Simulation summary

Task: estimate the r2SCAN meta-GGA result for SrLi2GeS2Se2 (C2, No. 5) (+2% biaxial strain in the (001) plane).
Answer: cell volume per atom 23.3 A^3/atom

Task: estimate the r2SCAN meta-GGA result for CoBiS (Pmn21) (remark: without LO-TO splitting).
Answer: highest-frequency Γ mode without LO–TO splitting 324 cm⁻¹

Q: What does BLYP give for Ag3AsSe4 (P-43m, No. 215)?
A: The cell volume per atom is 29.0 A^3/atom.

Task: estimate the r2SCAN meta-GGA result for silver monofluoride (P63/mmc, No. 194) (+2.4% biaxial strain in the (0001) plane).
Answer: lattice parameter along the a axis 3.230 Å, c-axis lattice parameter 6.404 Å, mass per unit volume 7.281 g/cm3, mean nearest-neighbour distance 2.458 Å, distance from fluorine to the closest atom in its first coordination shell 2.458 Å and d_max from F to its first coordination shell 2.458 Å
In experiments on unstrained AgF (rock salt (B1), Fm-3m), the density is 7.076 g/cm³.

Q: What does MACE-MPA-0 (machine-learned potential) give for La3P2S (P-3m1, No. 164)?
A: The single-crystal elastic constant C44 is 54.06 GPa, the VRH Poisson's ratio is 0.251, the v_L (polycrystal) is 5.033 km s⁻¹, the transverse sound velocity v_t of the polycrystalline aggregate is 2.902 km s⁻¹ and the θ_D from the mean sound velocity is 319.7 K.

Task: estimate the r2SCAN meta-GGA result for CaLaMg4As4 (C2/m).
Answer: average bond length from Ca to its 6 closest atoms 3.111 Å and average bond length from La to its 6 closest atoms 3.128 Å

Task: estimate the DFT (PBEsol) result for CuBr3 (R-3m, No. 166) (on the lattice of AgBr3).
Answer: min. optical phonon freq. at Γ (imag. as negative) -70.92 cm⁻¹

Task: estimate the r²SCAN-L result for C15 NbCo2 (Fd-3m) (+3% uniaxial strain along [111]).
Answer: density of states N(E) averaged over approximately E_F ± 0.2 eV 1.626 states/eV per atom, strain energy 10.71 meV per atom and stress along the uniaxial loading direction (positive for tension) 9.238 GPa

Task: estimate the HSE06 hybrid DFT result for SnGeSi2O8 (Immm, No. 71).
Answer: ΔE_f -2.16 eV atom⁻¹

Q: What does HSE06 hybrid DFT give for MnCo5Pd2 (I4/mmm) (remark: without LO-TO splitting)?
A: The highest-frequency Γ mode without LO–TO splitting is 277 cm⁻¹.

Task: estimate the SevenNet-0 (machine-learned potential) result for Ag2CoSiO4 (I-42m, No. 121).
Answer: isotropic shear modulus μ (Hill approximation) 20.20 GPa, VRH-averaged elastic modulus E 56.97 GPa, single-crystal elastic constant C11 117.8 GPa, single-crystal elastic constant C12 93.95 GPa, single-crystal elastic constant C13 92.35 GPa and single-crystal elastic constant C33 169.4 GPa

Task: estimate the HSE06 hybrid DFT result for SnSi3 (Cm, No. 8).
Answer: theoretical direct gap E_g,dir 1.083 eV

Task: estimate the DFT-LDA result for SnPbGeCSi8 (P1, No. 1).
Answer: theoretical bandgap energy 0.00 eV

Task: estimate the LDA (VWN) result for Zr4PtCu (P4/mmm, No. 123).
Answer: density of states N(E) averaged over approximately E_F ± 0.4 eV 0.722 states/eV per atom

Q: What does BEEF-vdW give for La2ZnSi (Amm2)?
A: The ΔE_f is -0.52 eV atom⁻¹.

Task: estimate the WC result for AlBP2 (Pmc21, No. 26) (remark: doubtful: it includes the strain energy of another functional's geometry).
Answer: E_mix (ref. BP and AlP, both P63mc) 207.6 meV per atom